Task: estimate the DFT (PBE) result for the Pb(Ge)^{0} defect in PbGeO3 (lead metagermanate) in R-3c (40-atom host supercell, chemical potentials taken from the elemental phases) (remark: doubtful: it includes the strain energy of another functional's geometry).
Answer: formation energy 4.42 eV

Task: estimate the DFT (PBEsol) result for a neutral H interstitial in MoB4 in Immm (40-atom cell, B-rich).
Answer: formation energy 1.18 eV

Task: estimate the PET-OMAD-S (machine-learned potential) result for the Vac(C)^{0} defect (site 2 of 3) in GeSi3C3Sn in P3m1 (32-atom host supercell, chemical potentials taken from the elemental phases).
Answer: formation energy -0.59 eV

Task: estimate the DFT (PBEsol) result for the Vac(Ge)^{0} defect (next to 3 Co and 6 Ti) in Ti3Co3Ge2Si in P3 (27-atom host supercell, chemical potentials taken from the elemental phases).
Answer: formation energy 3.21 eV

Q: What does DFT (PBEsol) give for the Vac(C)^{0} defect in Ge3C in R3m (28-atom supercell, Ge-rich conditions) (remark: doubtful: it includes the strain energy of another functional's geometry)?
A: The formation energy is -0.61 eV.

Q: What does DFT (PBEsol) give for the Co(Ga)^{0} defect (12-fold site) in TiCoGa5 in P4/mmm (28-atom host supercell, chemical potentials taken from the elemental phases) (remark: doubtful: it includes the strain energy of another functional's geometry)?
A: The formation energy is -0.65 eV.

Q: What does revPBE give for a neutral Si vacancy (site 2 of 2) in NbSi2C3 in P3m1 (24-atom cell, from the pure elements) (remark: doubtful: it includes the strain energy of another functional's geometry)?
A: The formation energy is 4.77 eV.

Q: What does PET-OMat-S (machine-learned potential) give for a neutral Se-on-Pb antisite (next to 4 S and 2 Se) in Pb4SeS3 in Pm-3m (32-atom cell, from the pure elements)?
A: The formation energy is 2.56 eV.

Q: What does PET-OMat-S (machine-learned potential) give for a neutral Mg-on-Te antisite (next to 3 Mg and 1 Zn) in MgZn5Se3Te3 in P3m1 (36-atom cell, from the pure elements)?
A: The formation energy is 3.57 eV.

Task: estimate the DFT (PBEsol) result for the Vac(S)^{0} defect (next to 2 Ge and 1 Sn) in a sheet of Sn2GeS2Se4 (27-atom host supercell, chemical potentials taken from the elemental phases) (remark: doubtful).
Answer: formation energy 0.82 eV

Q: What does PET-OMAD-S (machine-learned potential) give for a neutral C interstitial in Pt4GeSi3 in Pm (32-atom cell, from the pure elements)?
A: The formation energy is 3.23 eV.

Q: What does PET-OMat-S (machine-learned potential) give for a neutral Si vacancy (next to 4 Ni, 2 Pt and 2 Si) in Pt2Ni2GeSi3 in Pm (32-atom cell, from the pure elements)?
A: The formation energy is 1.41 eV.

Task: estimate the DFT (PBE) result for the Ga(i)^{0} defect in In3GaN4 in P3m1 (32-atom host supercell, chemical potentials taken from the elemental phases).
Answer: formation energy 4.63 eV

Task: estimate the PBE+D2 result for a neutral Se vacancy (site 2 of 3) in Sn2SSe3 in P3m1 (24-atom cell, from the pure elements) (remark: doubtful: it includes the strain energy of another functional's geometry).
Answer: formation energy 1.38 eV

Task: estimate the PET-OMat-S (machine-learned potential) result for the Vac(Ge)^{0} defect (next to 4 Ge) in SnGe2 in P3m1 (24-atom supercell, Ge-rich conditions).
Answer: formation energy 1.52 eV

Q: What does MACE-MPA-0 (machine-learned potential) give for the S(Se)^{0} defect in Zn3S2Se in R3m (24-atom host supercell, chemical potentials taken from the elemental phases)?
A: The formation energy is -0.24 eV.